With r2SCAN+rVV10, we obtain for Ba2Cd2As3 (C2/m) (at 300 K) a κ_L of 1.8 W/mK, a monoisotopic lattice thermal conductivity of 1.8 W/mK, a lattice thermal conductivity κ_L for 100 nm grains of 1.2 W/mK, a phonon thermal diffusivity D_ph of 1.3 mm²/s, an isochoric volumetric heat capacity of 1.41 MJ/(m³ K) and a heat-capacity-weighted phonon–phonon linewidth in per cent of frequency of 2.4.

Calculations on trirutile Cr2MoO6 with r2SCAN+U yield a centroid of the Cr-projected phonon DOS of 306 cm⁻¹, a centroid of the Mo-projected phonon DOS of 252 cm⁻¹ and a centroid of the O-projected phonon DOS of 471 cm⁻¹.

With r2SCAN meta-GGA, we obtain for BaMg3TiN4 (Cm) a NLO coefficient d_powder of 15.1 pm/V, a maximum SHG coefficient d for parallel pump and harmonic polarizations of 21.3 pm/V and a nonlinear optical Miller delta δ_M of 0.130 pm/V.

Calculations on C12H10Li2O6 (C2/c) with r2SCAN+rVV10 yield a centroid of the Li-projected phonon DOS of 412 cm⁻¹, a centroid of the H-projected phonon DOS of 1665 cm⁻¹, a centroid of the C-projected phonon DOS of 889 cm⁻¹ and a centroid of the O-projected phonon DOS of 451 cm⁻¹.